r2SCAN meta-GGA gives NaSr2NpO6 (P21/c) an avg. Bader charge (Na) of 0.88 e, an avg. Bader charge (Sr) of 1.64 e, an avg. Bader charge (Np) of 2.86 e and an avg. Bader charge (O) of -1.17 e.
r2SCAN meta-GGA predicts that BaCaLaSbO6 (P-1) has an avg. Bader charge (Ba) of 1.57 e, an avg. Bader charge (Ca) of 1.62 e, an avg. Bader charge (La) of 2.12 e, an avg. Bader charge (Sb) of 3.02 e and an avg. Bader charge (O) of -1.39 e.
r2SCAN+U gives NaCr3O8 (C2/m, #12) an avg. Bader charge (Na) of 0.91 e, an avg. Bader charge (Cr) of 2.14 e and an avg. Bader charge (O) of -0.92 e.
r2SCAN meta-GGA gives CuAu14Sb (Amm2, #38) an avg. Bader charge (Cu) of 0.37 e, an avg. Bader charge (Au) of -0.07 e and an avg. Bader charge (Sb) of 0.60 e.
r2SCAN+rVV10 predicts that Rb2NaNpS4 (P2/m, #10) has an avg. Bader charge (Rb) of 0.80 e, an avg. Bader charge (Na) of 0.86 e, an avg. Bader charge (Np) of 2.05 e and an avg. Bader charge (S) of -1.13 e.
r2SCAN meta-GGA predicts that AgPdF4 (I4/mcm, #140) has an avg. Bader charge (Ag) of 0.98 e, an avg. Bader charge (Pd) of 1.52 e and an avg. Bader charge (F) of -0.62 e.
r2SCAN meta-GGA predicts that In12Sn6Bi (R-3m, #166) has an avg. Bader charge (In) of 0.12 e, an avg. Bader charge (Sn) of -0.17 e and an avg. Bader charge (Bi) of -0.38 e.
r2SCAN+rVV10 gives PNH3F5 (P21/c, #14) an avg. Bader charge (P) of 3.93 e, an avg. Bader charge (N) of -1.32 e, an avg. Bader charge (H) of 0.50 e and an avg. Bader charge (F) of -0.82 e.
r2SCAN meta-GGA gives Ca5MgPd6 (Immm, #71) an avg. Bader charge (Ca) of 1.33 e, an avg. Bader charge (Mg) of 1.55 e and an avg. Bader charge (Pd) of -1.36 e.
r2SCAN meta-GGA predicts that Fe5Rh2Pd2 (C2/m, #12) has an avg. Bader charge (Fe) of 0.37 e, an avg. Bader charge (Rh) of -0.46 e and an avg. Bader charge (Pd) of -0.48 e.
r2SCAN+rVV10 gives C4H4CdN6S4 (C2/c) an avg. Bader charge (Cd) of 1.09 e, an avg. Bader charge (C) of 0.68 e, an avg. Bader charge (N) of -0.97 e, an avg. Bader charge (H) of 0.49 e and an avg. Bader charge (S) of 0.02 e.
r2SCAN meta-GGA gives Ca2Pd6P (R-3m, #166) an avg. Bader charge (Ca) of 1.40 e, an avg. Bader charge (Pd) of -0.46 e and an avg. Bader charge (P) of -0.02 e.
r2SCAN+rVV10 predicts that In3Te3I (Pnma, #62) has an avg. Bader charge (In) of 0.67 e, an avg. Bader charge (Te) of -0.51 e and an avg. Bader charge (I) of -0.47 e.
r2SCAN+U gives Sr3Ni2O6 (I4/mmm, #139) an avg. Bader charge (Sr) of 1.59 e, an avg. Bader charge (Ni) of 1.32 e and an avg. Bader charge (O) of -1.24 e.
r2SCAN meta-GGA predicts that Mo3Mn (Pm-3n) has an avg. Bader charge (Mo) of -0.02 e and an avg. Bader charge (Mn) of 0.05 e.
r2SCAN meta-GGA gives ScNb2Co9 (R-3m, #166) an avg. Bader charge (Sc) of 1.61 e, an avg. Bader charge (Nb) of 0.95 e and an avg. Bader charge (Co) of -0.39 e.
r2SCAN meta-GGA gives ScCo4Ge2 (P42/mnm, #136) an avg. Bader charge (Sc) of 1.58 e, an avg. Bader charge (Co) of -0.10 e and an avg. Bader charge (Ge) of -0.60 e.
r2SCAN+rVV10 predicts that Ac4Ir2S (R-3m) has an avg. Bader charge (Ac) of 1.42 e, an avg. Bader charge (Ir) of -2.10 e and an avg. Bader charge (S) of -1.47 e.
r2SCAN meta-GGA predicts that Sc3HfZr4 (Pmm2, #25) has an avg. Bader charge (Sc) of 0.93 e, an avg. Bader charge (Hf) of -1.40 e and an avg. Bader charge (Zr) of -0.35 e.
r2SCAN meta-GGA gives Gd2Pt4ZnSi3 (P-4m2, #115) an avg. Bader charge (Gd) of 1.72 e, an avg. Bader charge (Pt) of -1.60 e, an avg. Bader charge (Zn) of 0.38 e and an avg. Bader charge (Si) of 0.86 e.
r2SCAN meta-GGA gives NbPd2Pt9 (P4/mmm, #123) an avg. Bader charge (Nb) of 1.77 e, an avg. Bader charge (Pd) of 0.15 e and an avg. Bader charge (Pt) of -0.23 e.
r2SCAN meta-GGA gives BaPd2Zn2 (I4/mmm, #139) an avg. Bader charge (Ba) of 1.27 e, an avg. Bader charge (Pd) of -0.84 e and an avg. Bader charge (Zn) of 0.20 e.
r2SCAN meta-GGA predicts that Ca5YS6 (C2/m, #12) has an avg. Bader charge (Ca) of 1.48 e, an avg. Bader charge (Y) of 1.93 e and an avg. Bader charge (S) of -1.55 e.
r2SCAN meta-GGA predicts that Zr6Pt7Ga16 (Fm-3m, #225) has an avg. Bader charge (Zr) of 1.42 e, an avg. Bader charge (Pt) of -1.55 e and an avg. Bader charge (Ga) of 0.15 e.
r2SCAN+rVV10 predicts that Cs8Sb2S (Immm, #71) has an avg. Bader charge (Cs) of 0.66 e, an avg. Bader charge (Sb) of -1.88 e and an avg. Bader charge (S) of -1.51 e.
r2SCAN meta-GGA gives Hf2Nb3Ga4 (P21/c, #14) an avg. Bader charge (Hf) of 1.40 e, an avg. Bader charge (Nb) of 0.66 e and an avg. Bader charge (Ga) of -1.20 e.
r2SCAN+rVV10 gives PtAsTe4 (C2/m) an avg. Bader charge (Pt) of -0.41 e, an avg. Bader charge (As) of 0.06 e and an avg. Bader charge (Te) of 0.09 e.
r2SCAN meta-GGA predicts that K4Ag3O6 (C2/m) has an avg. Bader charge (K) of 0.84 e, an avg. Bader charge (Ag) of 0.94 e and an avg. Bader charge (O) of -1.03 e.
r2SCAN+rVV10 gives Ca2BrClF2 (P4mm, #99) an avg. Bader charge (Ca) of 1.65 e, an avg. Bader charge (Br) of -0.78 e, an avg. Bader charge (Cl) of -0.82 e and an avg. Bader charge (F) of -0.85 e.
r2SCAN meta-GGA gives Ni3RuPt12 (P4/mmm, #123) an avg. Bader charge (Ni) of 0.54 e, an avg. Bader charge (Ru) of 0.59 e and an avg. Bader charge (Pt) of -0.18 e.
r2SCAN meta-GGA gives KNdPdO3 (C2/m, #12) an avg. Bader charge (K) of 0.82 e, an avg. Bader charge (Nd) of 2.16 e, an avg. Bader charge (Pd) of 0.75 e and an avg. Bader charge (O) of -1.24 e.
r2SCAN meta-GGA predicts that Pd5Cu4Au (P4/mmm, #123) has an avg. Bader charge (Pd) of -0.19 e, an avg. Bader charge (Cu) of 0.26 e and an avg. Bader charge (Au) of -0.11 e.